Simulation summary

Compound & System & Method & Remark & Burstein–Moss shift ΔE$_{BM}$ (undoped host, rigid bands, same hole concentration) [eV] & Drude effective mass for an equal density of holes in the rigid bands of the undoped host [m0] & Unscreened intraband plasma energy ħω_p of the dopant-free host with the Fermi level rigidly shifted to the same hole density [eV] \\
\hline
InAs (F-43m) with Ca on 1.56% of the In sites (2.8×10²⁰ cm⁻³) & periodic array of neutral dopants, at the undoped r2SCAN+rVV10 lattice, no spin-orbit coupling & TASK on r2SCAN geometries & the same calculation in HSE06 missed its lab check & 0.245 & 0.451 & 0.922 \\